## monoclinic NaZn$_{2}$InS$_{4}$ in Cm, monoclinic
PBEsol results
Zn–neighbour distance averaged over the 4 closest atoms: 2.369 angstrom

## triclinic Zn$_{3}$Hg$_{5}$Se$_{4}$Te$_{4}$ in P1, triclinic
r²SCAN results
Zn–neighbour distance averaged over the 4 closest atoms: 2.578 angstrom

## Cu2MgZnP4O14 in C2
HSE06 results
Zn–neighbour distance averaged over the 4 closest atoms: 2.033 angstrom
Mg–neighbour distance averaged over the 4 closest atoms: 1.997 angstrom

## monoclinic Hg$_{2}$Mg$_{3}$ZnSSe$_{5}$ in Cm, monoclinic
HSE06 results
Zn–neighbour distance averaged over the 4 closest atoms: 2.492 angstrom
Mg–neighbour distance averaged over the 4 closest atoms: 2.561 angstrom

## monoclinic MgZn$_{3}$Si$_{4}$N$_{8}$ in C2, monoclinic
HSE06 results
Zn–neighbour distance averaged over the 4 closest atoms: 2.056 angstrom
Mg–neighbour distance averaged over the 4 closest atoms: 2.060 angstrom